Computed values

Q: What does DFT-r2SCAN give for a Hf dopant on a Zr site (Hf_{Zr}) in Zr2Mg in C2/m, No. 12 (site fraction 1/24)?
A: The average DOS within approximately ±0.4 eV of the Fermi level is 0.737 states/eV per atom.